First-principles data

Na₃TmSb₂ [#206] was studied in r2SCAN, where its volumetric mass density equals 4.22 g/cc and its signed distance to the hull of all other phases (positive above) equals 26 meV/atom.
Within r2SCAN, CuHf₂O₅ [#4] is found to have a volumetric mass density of 9.23 g/cc, a signed distance to the hull of all other phases (positive above) of 91 meV/atom and an E_coh per atom of 6.81 eV/atom.
SrRu2Si [P21/m] was studied in r2SCAN, where its volumetric mass density equals 5.86 g/cc, its signed distance to the hull of all other phases (positive above) equals 66 meV/atom, its E_coh per atom equals 5.19 eV/atom and its density of states at the Fermi level equals 0.43 per eV per atom.
ScSn [#63] (no spin) was studied in r2SCAN, where its volumetric mass density equals 5.72 g/cc, its E_coh per atom equals 4.30 eV/atom and its density of states at the Fermi level equals 0.569 per eV per atom.
Be₂AlPN₄ [#7] was studied in r2SCAN+rVV10, where its volumetric mass density equals 3.26 g/cc and its E_coh per atom equals 5.63 eV/atom.
Within r2SCAN, half-Heusler HfPtGe [#216] is found to have a volumetric mass density of 12.87 g/cc, a signed distance to the hull of all other phases (positive above) of -245 meV/atom and an E_coh per atom of 6.41 eV/atom.
MnCu₂ [#51] was studied in r2SCAN, where its volumetric mass density equals 8.11 g/cc, its signed distance to the hull of all other phases (positive above) equals 36 meV/atom, its E_coh per atom equals 3.70 eV/atom and its density of states at the Fermi level equals 0.33 per eV per atom.
Ba(BF₄)F [#4] was studied in r2SCAN, where its volumetric mass density equals 4.27 g/cc, its signed distance to the hull of all other phases (positive above) equals -5 meV/atom and its E_coh per atom equals 5.46 eV/atom.
Co₂PdS₄ [#160] was studied in PBEsol, where its volumetric mass density equals 5.61 g/cc, its signed distance to the hull of all other phases (positive above) equals 37 meV/atom and its density of states at the Fermi level equals 0.52 per eV per atom.
Within r2SCAN, BaNi₂Al [#191] is found to have a volumetric mass density of 5.08 g/cc, a signed distance to the hull of all other phases (positive above) of 388 meV/atom, an E_coh per atom of 3.73 eV/atom and a density of states at the Fermi level of 0.78 per eV per atom.
La₄AsO₂ [#63] was studied in r2SCAN+rVV10, where its volumetric mass density equals 7.07 g/cc, its signed distance to the hull of all other phases (positive above) equals 89 meV/atom, its E_coh per atom equals 5.89 eV/atom and its density of states at the Fermi level equals 0.44 per eV per atom.
Within r2SCAN+rVV10, AuTaO₄ [#15] is found to have a volumetric mass density of 9.50 g/cc, a signed distance to the hull of all other phases (positive above) of 65 meV/atom and an E_coh per atom of 5.76 eV/atom.
GeSbSe [#164] was studied in r2SCAN+rVV10, where its volumetric mass density equals 5.43 g/cc, its signed distance to the hull of all other phases (positive above) equals 64 meV/atom, its E_coh per atom equals 3.28 eV/atom and its density of states at the Fermi level equals 0.02 per eV per atom.
Within r2SCAN, LaNdCo₃ [#36] is found to have a volumetric mass density of 7.76 g/cc, a signed distance to the hull of all other phases (positive above) of 20 meV/atom and a density of states at the Fermi level of 0.65 per eV per atom.
Within r2SCAN, LuGa3O6 [Pbca] is found to have a volumetric mass density of 6.77 g/cc, a signed distance to the hull of all other phases (positive above) of 66 meV/atom and an E_coh per atom of 5.48 eV/atom.
Mn₃Sc₂In₆Al₁₃O₃₆ [#8] was studied in r2SCAN, where its volumetric mass density equals 5.04 g/cc, its signed distance to the hull of all other phases (positive above) equals 88 meV/atom and its E_coh per atom equals 5.77 eV/atom.